Simulation summary

With transition-state theory on ωB97M-V//r²SCAN+rVV10, we obtain for the etch step (*Si)2(*SiH)SiH + HCl(g) → (*Si)2(*SiH)SiCl + H2(g) (HCl replacing H) on Si(100)-(2×1), with one H on each dimer atom (1.18 nm² cell) (remark: r2SCAN+rVV10 missed its lab check on barriers) a log10 of the reaction rate per free site (s⁻¹) from the gas at 1 Torr and 25 °C of -16.7, a log10 of the reaction rate per free site (s⁻¹) from the gas at 1 Torr and 250 °C of -8.1, a log10 of the reaction rate per free site (s⁻¹) from the gas at 1 Torr and 600 °C of -3.3, a log10 of the rate constant (s⁻¹) from the adsorbed state at 25 °C of -10.3 and a log10 of the rate constant (s⁻¹) from the adsorbed state at 250 °C of -0.6.
Calculations on the reaction O-MoCl4* + MeOH → O-MoCl3(OMe)* + HCl (co-reactant's ligand exchange; following O-H* + MoCl5 → O-MoCl4* + HCl; the grafted Mo is bonded to one O of the surface) on low-cristobalite SiO2(101) with 4.9 single silanol groups per square nanometre (A = 1.63 nm² per surface cell) with transition-state theory on HSE06-D3(BJ)//r²SCAN+rVV10 with a ωB97M-V cluster correction (remark: r2SCAN+rVV10 missed its lab check on barriers; the products lie above the transition state; the saddle may be that of another motion) yield a log10 of the reaction rate per free site in s⁻¹ from the gas at 1 Torr and 200 °C of 2.9, a log10 of the reaction rate per free site in s⁻¹ from the gas at 1 Torr and 300 °C of 2.4, a log10 of the reaction rate per free site in s⁻¹ from the gas at 1 Torr and 400 °C of 2.1, a log10 of the rate constant in s⁻¹ from the adsorbed state at 100 °C of 2.3, a log10 of the rate constant in s⁻¹ from the adsorbed state at 200 °C of 4.5 and a log10 of the rate constant in s⁻¹ from the adsorbed state at 300 °C of 5.8.